DFT results

Mo(110) (bare) versus the hydroxylated monoclinic ZrO2(-111) surface (4.5 bridging OH groups per nm²), initial uptake of MoOCl4 with no inhibitor, precursor supplied at 10 Pa
functional: transition-state theory on optB88-vdW//r2SCAN+rVV10 (no better than guessing on published processes)
remark: r2SCAN+rVV10 missed its lab check on sticking probabilities; first steps on ideal surfaces, not a film's selectivity; this approach missed its lab check on selectivity; uptake on Mo(110) may be too high
lg of the substrate-to-substrate uptake rate ratio, Mo(110) divided by ZrO2, T = 250 °C: 0.0
lg of the substrate-to-substrate uptake rate ratio, Mo(110) divided by ZrO2, T = 400 °C: 0.0
lg of the substrate-to-substrate uptake rate ratio, Mo(110) divided by ZrO2, T = 550 °C: 0.0